## LaPt2Al2 intermetallic (P4/nmm, #129), (103) facet
PBEsol results
work function: 3.95 eV